Simulation summary

thermal ALD of Ru on Ru(0001) from Ru(CH2CHCH2)2(cod), then H2O (doses: 10 Pa for 2 s then 100 Pa for 10 s, with 5 s purges, cod: 1,5-cyclooctadiene) was studied in a mean-field microkinetic model on RPBE//rev-vdW-DF2 (worse than guessing on published processes) (remark: this model missed its lab check; the model has no sink for the precursor's carbon, so any that stays limits growth; no growth of Ru; that may be false, as this functional puts deposition too far uphill), where its net per-cycle Ru growth at 100 °C equals 0.00 atoms/nm², its net per-cycle Ru growth at 200 °C equals 0.00 atoms/nm², its net per-cycle Ru growth at 300 °C equals 0.00 atoms/nm² and its net per-cycle Ru growth at 400 °C equals 0.00 atoms/nm². Within a mean-field microkinetic model on r2SCAN+rVV10//rev-vdW-DF2 (worse than guessing on published processes), thermal ALD of RuSi on Ru/Si-terminated CsCl-type RuSi(110) from Ru(tmm)(CO)3, then SiH3N(CH3)2 (doses: 10 Pa for 2 s then 100 Pa for 10 s, with 5 s purges, tmm: trimethylenemethane) (remark: this model missed its lab check; the model has no sink for the precursor's carbon, so any that stays limits growth; no growth of RuSi, with solid C favoured; that may be false, as this functional puts deposition too far uphill) is found to have a net per-cycle Ru growth at 100 °C of 0.00 atoms/nm², a net per-cycle Si growth at 100 °C of 0.00 atoms/nm², a net per-cycle Ru growth at 300 °C of 0.00 atoms/nm², a net per-cycle Si growth at 300 °C of 0.00 atoms/nm², a net per-cycle Ru growth at 400 °C of 0.00 atoms/nm² and a net per-cycle Si growth at 400 °C of 0.00 atoms/nm².